Crystal  Symmetry  System  Functional  Remark  Result
iridium monosilicide (IrSi)  Pnma  Si–vacancy pair on the Ir sublattice  r2SCAN + transition-state theory with r2SCAN vibrations  this method missed its lab check on diffusion in compounds; the perfect crystal would probably distort at 0 K; a lower path may exist; the crystal distorts easily, so it may depend on the cell  log10(D_defect,b / cm² s⁻¹) at 300 °C -24.9
amorphous multicomponent oxide with In, Ga and Zn cations in a mole ratio of 4:1:1  -  O atom (bonded to 3 In and 1 Zn at 2.04 to 2.29 Å), pristine, quenched model 2  r2SCAN with semicore states  such values missed their lab check; a learned potential made the glass  ¹⁷O quadrupolar coupling constant C_Q 1.51 MHz
gaseous Rh(CO)(NH3)  -  name: ammine(carbonyl)rhodium  binary-encounter-Bethe (BEB) theory on Hartree-Fock orbitals with an ωB97M-V threshold  not checked against measurements; Hartree-Fock's electronic state may differ from DFT's  total cross section for ionization by electron impact at 8 eV 0.149 Å²; total cross section for ionization by electron impact at 10 eV 0.660 Å²; total cross section for ionization by electron impact at 12 eV 1.47 Å²; total cross section for ionization by electron impact at 15 eV 2.73 Å²; total cross section for ionization by electron impact at 20 eV 4.82 Å²; total cross section for ionization by electron impact at 30 eV 8.18 Å²
(0001) face of ruthenium with 25% of its hcp hollows filled by oxygen in a 2×2 superstructure  -  reacted HfCp2Me2 (split into C11H13Hf (on O) and CH3 (on Ru)), surface coverage 0.99 nm⁻²  r2SCAN on r2SCAN+rVV10 geometries  other products may be lower  post-adsorption work function φ 3.83 eV